Simulation summary

With ωB97X-D3(BJ), we obtain for the gas-phase ligand exchange Rh(acac)(cod) + SiH3N(CH3)2 → Rh(N(CH3)2)(cod) + SiH3OC(CH3)(CHC(CH3)(O)) (acac: acetylacetonate, cod: 1,5-cyclooctadiene) a length of the new rhodium–nitrogen bond in the first reaction product of 1.93 Å, a Mayer bond order (MBO) of the newly formed Rh–N bond in the first product of 0.72 and a first product's Hirshfeld charge on rhodium of 0.35 e.